First-principles data

A Zn atom (with a share of the trapped electrons; neighbours O at 2.10, 2.13, 2.15 and 2.27 Å; nearest metal Ga at 2.61 Å; 1.92 Å from the defect) at an O vacancy (charge 0; the missing O was bonded to 2 Ga and 1 Zn; nearest metals Ga at 1.3 Å, Zn at 1.9 Å, Ga at 2.7 Å, Zn at 2.8 Å and In at 3.4 Å) in amorphous indium gallium zinc oxide with an atomic ratio of In:Ga:Zn = 2:1:2 was studied in LAK on r2SCAN geometries (remark: such values missed their lab check; a learned potential made the glass; includes a lasting rearrangement of the glass; the sign means little, as η is near 1), where its ⁶⁷Zn quadrupolar coupling constant C_Q equals -11.8 MHz and its η (EFG) equals 0.97.

CdTe [F-43m] (in compression along [110], other stresses relaxed) was studied in r2SCAN (remark: past the first instability in r2SCAN), where its transverse strain along [001] at 12% compressive strain equals 7.0 %, its transverse strain along [001] at 14% compressive strain equals 8.0 %, its transverse strain along [001] at 16% compressive strain equals 8.9 %, its transverse strain along [001] at 18% compressive strain equals 9.9 %, its transverse strain along [001] at 20% compressive strain equals 10.8 % and its transverse strain along [001] at 22% compressive strain equals 11.8 %.

An N atom (bonded to 2 C and Hf; N-C 1.45 to 1.46 Å, N-Hf 2.06 Å) of intact adsorbed Hf(NEt2)4 on Ru(0001), with a quarter layer of O in hcp hollows (2×2) (coverage 0.57 per nm²) was studied in RPBE ΔSCF on r2SCAN+rVV10 geometries (remark: its lab check passed, but had no case like this; a charge-transfer final state, so the main line may lie higher), where its N 1s BE (vs. EF, one-point calibration to experiment) equals 397.15 eV.

Ag diffusion via vacancies in Nb4N3 [I4/mmm] (on Nb's site, paired with a vacancy of Nb) was studied in PBEsol on r2SCAN geometries (remark: not checked against measurements), where its impurity–vacancy binding energy (positive if attractive) equals 0.32 eV.

Within harmonic transition-state theory on optB88-vdW//rev-vdW-DF2, the bond scission of adsorbed PH3 that gives PH2* and H* on rhodium (100) (remark: the same calculation in rev-vdW-DF2 missed its lab check on barriers; the saddle is mainly another motion than the bond's breaking) is found to have a log10 of the forward rate constant in s⁻¹ at 200 °C of 11.8, a log10 of the forward rate constant in s⁻¹ at 300 °C of 11.9, a log10 of the forward rate constant in s⁻¹ at 400 °C of 11.9, a common logarithm of the rate constant of the back reaction in s⁻¹ per site, at 300 °C and unit coverages of 4.9 and a log10 γ at 300 °C, γ = reaction probability per gas-surface collision of 0.0.

Within HSE06, the Si-Ag pair (Si_Zn–Ag_Zn) in ZnO (charge +2, spin 1/2, about C1 symmetry, nucleus: Ag with 3 O at 2.06 to 2.13 Å, part of the defect and with the most spin) is found to have a net spin within the atom's Voronoi cell of 0.417 electrons, a s contribution to the site's PAW-sphere spin magnetisation of -0.005 electrons, a p-projected spin magnetization within the atom's PAW sphere of 0.005 electrons and an atomic d spin population ρd (PAW sphere) of 0.399 electrons.

the reaction H2O2* → 2 OH* on Ir(111) precovered with 1.9 (Cp) per nm² (1.61 nm² cell) was studied in harmonic transition-state theory on optB88-vdW//rev-vdW-DF2 (remark: the same calculation in rev-vdW-DF2 missed its lab check on clean surfaces' barriers; the layer has a lower arrangement that the search missed; any barrier to entering the layer is left out), where its log₁₀ of the reaction probability per gas-surface collision at 300 °C, without blocking by the layer equals 0.0.

Within RPBE on rescaled r2SCAN geometries, Ar at a vacancy trap on the Al sublattice of Ni2Al3 [P-3m1] (the lowest of the inequivalent Al sites) (remark: not checked against measurements; includes the vacancy's move to another kind of site) is found to have a log10 of the vacancy concentration per host atom required to trap 50% of the Ar at 100 °C of -43.3, a log10 of the vacancy concentration per host atom required to trap 50% of the Ar at 400 °C of -24.5 and a log10 of the vacancy concentration per host atom required to trap 50% of the Ar at 800 °C of -15.8.

Within B3LYP-D4/C-PCM with no outer waters, [VF5(OH)]²⁻(aq) (octahedral, doublet) is found to have a highest vibrational wavenumber in the harmonic approximation of 3772 1/cm.

Within r2SCAN, an O atom (neighbours Ga at 1.91 Å (which has 4 O), Zn at 1.99 Å (4 O), Zn at 2.06 Å (4 O), In at 2.27 Å (5 O); 2.94 Å from the defect) at an O vacancy with one H 2.0 Å away (charge 0; as H on metal; the missing O was bonded to 2 In and 2 Zn; the metals nearest to the vacant site are In at 2.1 Å, In at 2.2 Å, Zn at 2.2 Å, Zn at 2.4 Å and Zn at 3.4 Å) in amorphous indium gallium zinc oxide with an atomic ratio of In:Ga:Zn = 2:1:1 (remark: a learned potential made the glass; it may ionize in a larger cell; this form is never the stable one in HSE06) is found to have an atomic s spin population ρs in the PAW sphere of 0.008 electrons and a p-projected spin density integrated over the atomic PAW sphere of 0.042 electrons.

Within PBEsol, C migration along a Σ3 [1-10](111) symmetric tilt boundary of bcc-W (remark: the same calculation in r2SCAN missed its lab check) is found to have a total activation energy for diffusion along [1-10] of 2.63 eV, a total activation energy for diffusion along [11-2] of 2.63 eV, an activation energy difference relative to bulk diffusion, along the easiest direction of 1.07 eV and a minimum Qgb plus segregation energy, relative to lattice diffusion of -2.04 eV.

the reaction AlH3(N(CH3)3)* → AlH3* + N(CH3)3* on Mo(110) precovered with 2.3 (Cp) per nm² (1.75 nm² cell) was studied in r2SCAN+rVV10//rev-vdW-DF2 (remark: the same calculation in rev-vdW-DF2 missed its lab check on clean surfaces' barriers; it may split as it lands), where its activation barrier relative to the adsorbed reactant equals 1.12 eV.

Within r2SCAN, an O atom (bonded to 2 Ga and 1 Zn; 3.78 Å from the defect) at an O vacancy holding two H (charge 0; as two H on metals; the missing O was bonded to 2 Ga and 1 Zn; nearest metals Ga at 1.7 Å, Ga at 2.9 Å, Ga at 3.1 Å, Zn at 3.6 Å and Ga at 3.7 Å) in amorphous Ga-Zn oxide (Ga:Zn = 1:1) (remark: not checked against measurements; a learned potential made the glass; includes a lasting rearrangement of the glass; with the core hole its sign may differ) is found to have an initial-state contribution to the O 1s binding energy shift from the average over O atoms in the defect-free film of 0.58 eV and an initial-state contribution to the O 1s binding energy shift, referenced to the same atom with no defect present of 0.36 eV.

Within r2SCAN+rVV10, the band of the Si-Si stretch of SiH3 bonded to Si (mixed with the motion of the slab's own bonds; one mode per cell) at the reacting site after the step SiH3CH3(g) → SiH3* + CH3* (at two bonded surface atoms (bare Si and bare Si)) on H/Si(110) (H-capped everywhere but the reacting site) (1.3 nm² cell) (remark: the product may have lower forms) is found to have a ⟨d⟩ of the stretching bonds of 2.356 Å and a Cartesian interatomic force constant along the bond of 8.3 eV/Å².

An O atom (of a hydroxyl; neighbours In at 2.18 Å (which has 6 O), In at 2.29 Å (6 O), In at 2.56 Å (6 O); H at 0.975 Å; 0.97 Å from the defect) at interstitial H (charge +1; as a hydroxyl; nearest metals Zn at 2.5 Å, In at 2.6 Å, In at 2.7 Å, In at 2.9 Å and In at 3.1 Å) in amorphous ternary oxide containing indium and zinc in a mole ratio of 5 to 1 (1 eV broadening, energy scale calibrated to ZnO's measured peak) was studied in r2SCAN with half a core hole (remark: such values missed their lab check; a learned potential made the glass), where its oxygen K-edge XAS onset (0.25 Mb cross-section threshold) equals 533.22 eV, its O K-edge XAS centroid (528–548 eV) equals 539.81 eV, its E_peak (O K-edge XAS, peak 1 of 3) equals 534.8 eV, its O K-edge NEXAFS peak energy (2nd peak out of 3) equals 538.9 eV and its energy position of peak 3 of 3 in the O K-edge absorption spectrum equals 544.4 eV.

Within PBEsol ΔSCF on r2SCAN geometries, a substitutional Sc impurity at the Al site in AlAs (charge 0, atom: As with 3 Al at 2.44 to 2.45 Å and 1 Sc at 2.60 Å, 2.6 Å from the defect) (remark: such values missed their lab check; one k-point can split like atoms by about 0.3 eV) is found to have a binding-energy shift of the As 3d photoemission peak from its position in the defect-free material of -0.22 eV.

Within RPBE//r2SCAN+rVV10, the reaction Ca* + CO(g) → Ca(CO)* at a top Ca atom (originally bonded to 7 F) on (111)-oriented CaF2 surface (1.52 nm² cell) (remark: not checked against measurements) is found to have a reaction energy of the ligand's uptake of 0.00 eV.

An O atom (bonded to 1 Ga and 2 Zn; 3.88 Å from the defect) at an O vacancy holding one H (charge -1; as H on metal; the missing O was bonded to 1 Ga and 3 Zn; nearest metals Zn at 1.3 Å, Ga at 1.7 Å, Zn at 2.0 Å, Zn at 2.1 Å and Zn at 3.2 Å) in amorphous ternary oxide containing gallium and zinc in a mole ratio of 1 to 2 was studied in r2SCAN (remark: such values missed their lab check; a learned potential made the glass; it may ionize in a larger cell; metals trap two of the electrons, and in HSE06 such forms are almost never as stable as charge +1), where its NQCC C_Q for ¹⁷O equals 4.89 MHz and its η (EFG) equals 0.53.

germanium-doped AlSb (F-43m) with a dopant concentration of 5.4×10²⁰ atoms/cm³ (3.12% of the aluminum replaced) (periodic array of neutral dopants, at the undoped r2SCAN+rVV10 lattice, no spin-orbit coupling) was studied in LAK on r2SCAN geometries (remark: not checked against measurements; one dopant per cell can't show mixed charge states), where its number of free carriers per dopant atom in the host bands equals 0.00.

ZrO2:(Y,Cl) in the polar Pca2₁ phase, 3.12% cation-site Y and 1.56% anion-site Cl (stress-free, one quasi-random Zr31YO63Cl cell, uniform polarization reversal with oxygen crossing the cation planes, through Pbcm) was studied in r2SCAN+rVV10 (remark: this method missed its lab check; real films switch at far lower fields), where its theoretical intrinsic coercivity from the steepest slope of the polarization-reversal path, forward equals 13.3 MV/cm and its intrinsic coercive field from the maximum slope of the switching path, backward equals 12.8 MV/cm.

Within r2SCAN with HSE06 band edges, a substitutional Ir impurity at the Ti site in rhombohedral BaTiO3 is found to have a lowest charge state that is stable of -1 e.

A Zn atom (bonded to 4 O; 2.45 Å from the defect) at an O vacancy with one H 2.1 Å away (charge -1; as H on metal; the missing O was bonded to 1 Ga and 2 Zn; the metals nearest to the vacant site are Ga at 1.5 Å, Zn at 1.6 Å, Zn at 1.9 Å, Ga at 3.3 Å and Zn at 3.4 Å) in amorphous indium gallium zinc oxide with an atomic ratio of In:Ga:Zn = 1:1:4 was studied in r2SCAN (remark: such values missed their lab check; a learned potential made the glass; it may ionize in a larger cell; metals trap two of the electrons, and in HSE06 such forms are almost never as stable as charge +1), where its ⁶⁷Zn quadrupolar coupling constant C_Q equals -23.2 MHz and its η (EFG) equals 0.88.

An O atom (bonded to 1 In and 3 Zn; 3.42 Å from the defect) at interstitial H (charge +1; as a hydroxyl; nearest metals In at 2.4 Å, Zn at 2.4 Å, In at 2.7 Å, Zn at 2.7 Å and In at 2.7 Å) in amorphous ternary oxide containing indium and zinc in a mole ratio of 1 to 1 was studied in LAK on r2SCAN geometries (remark: such values missed their lab check; a learned potential made the glass; the sign means little, as η is near 1), where its NQCC C_Q for ¹⁷O equals -2.45 MHz.

a regular Ge-Ge bond site in the near-interface region of Ge(001) with a nitrided GeO2 dielectric (0.1 Å into the amorphous GeO2 from interface 2, at a site bonded to 3 Ge + 1 O) was studied in HSE06 (remark: one site in one model; a metastable level; not converged with the cell's size; this method missed its lab check), where its vertical (Franck–Condon) transition level from charge state -1 to -2, above EV of Ge equals 0.69 eV, its energy gained by relaxing the defect in charge state -2 from the geometry of charge state -1 equals 0.20 eV, its vertical (Franck–Condon) transition level from charge state -2 to -1, above EV of Ge equals 0.36 eV, its energy gained by relaxing the defect in charge state -1 from the geometry of charge state -2 equals 0.13 eV and its offset ΔQ of the potential energy minima in the configuration coordinate diagram, -1/-2 equals 3.4 amu^½ Å.